Calculations on Sc2HfAlN (P4/mmm) with r2SCAN yield a formation energy per atom of -1.1 eV/atom. Calculations on HfSnTe₄ (#36) with r2SCAN+rVV10 yield an in-plane electron effective mass of 0.40 m0, an electron effective mass m_n* (density of states) of 0.83 m0, an effective density of states in the conduction band at 300 K of 1.9e+19 per cm³, an energy separation between the two lowest conduction bands of 0.00 eV, a hole eff. mass of 0.41 m0 and a hole eff. mass (in-plane) of 0.35 m0. With r2SCAN+U, we obtain for BaCoPaO₅ (#15) a Co spin moment magnitude (with SOC) of 2.86 Bohr magnetons. Calculations on Y₂Ag₂GeSi (#187) with r2SCAN yield an ω_p of 2.64 eV, a Fermi velocity v_F (rms) of 4.93 ×10⁵ m/s, a ρλ of 39.7 ×10⁻¹⁶ Ω m², a lowest free-carrier plasma energy of 1.59 eV, a maximum plasma frequency of 3.03 eV and a ρλ product along the best axis of 30.2 ×10⁻¹⁶ Ω m².